Calculated properties

crystal	symmetry	method	remark	formation energy [eV/atom]	observed
PtSnVSe6	Cm	r2SCAN+D3(BJ)	-	-0.53	-
AlNiRuTi	F-43m	RPA@r2SCAN	-	-0.66	-
Sr3BSbO3	P63/mmc	DFT (LDA)	doubtful: it includes the strain energy of another functional's geometry	-2.61	-
ordered Ti2In0.5Al0.5	P-6m2	SOGGA11	-	-0.20	-
VWNbC3	Amm2	DFT-PBEsol	-	-0.16	-
Sc3YAs3S	Amm2	r2SCAN+rVV10	doubtful: it includes the strain energy of another functional's geometry	-1.84	-
VHfSi2O7	C2	DFT-PBEsol	-	-2.78	-
ordered Cd0.8Mg0.2Te	R-3m	hybrid DFT (HSE06)	doubtful: it includes the strain energy of another functional's geometry	-0.50	-
Sc2MgSiO6	I4/m	MACE-MPA-0 (machine-learned potential)	-	-3.04	-
AlAgMg4	I422	hybrid DFT (HSE06)	-	-0.07	-
Rh6MgSi4	P-6m2	DFT-PBEsol	-	-0.86	-
Ca2BaI5Br	Cm	PET-MAD-S 1.6 (machine-learned potential)	-	-2.14	-
KAlO2	P63/mmc	SevenNet-l3i5 (machine-learned potential)	-	-2.34	KAlO2 (Pbca): formation enthalpy -2.956 eV/atom (298 K)
Hf2ZrSnSe2S6	Cm	hybrid DFT (HSE06)	doubtful: it includes the strain energy of another functional's geometry	-1.33	-
V2CN	P3m1	PET-MAD-S 1.6 (machine-learned potential)	-	-0.89	-
PbIn2CaCl6	R3	vdW-DF	-	-1.79	-